(0001) surface of β-Si3N4 bearing 6.0 NH2 and 6.0 NH per square nanometer, band of the twist of NH2 bonded to Ru and Si (mixed with the rock of CH3 bonded to C; 2 modes per cell) at the reacting site after the step Ru(dmbd)(CO)3 → Ru(dmbd)(CO)2* + CO (dmbd = 2,3-dimethylbutadiene), computational cell 1.5 nm² in area / r2SCAN+rVV10 (remark: the product may have lower forms) / share of the named motion in the band: 29 %